DFT results

α-cristobalite SiO2(101) surface with 4.9 single silanol groups per nm², Sb atom (in BrHOSb; bonded to O and Br, and to O of the surface) of the adsorbed product of the step O-SbBr2* + H2O → O-SbBr(OH)* + HBr (earlier: SbBr3 binds at O-H and loses Br as HBr), at a coverage of 0.61/nm² by r²SCAN ΔSCF on r²SCAN+rVV10 geometries (remark: not checked against measurements; the product may have lower forms; less sure, as electrons probably drifted into a level that the hole pulls down) -> Sb 3d5/2 BE shift from Sb with 3 bonded Br neighbors in SbBr3 vapor -0.19 eV, Sb 3d5/2 core-level shift minus its initial-state part, relative to Sb bonded to 3 Br in gas-phase SbBr3 -0.23 eV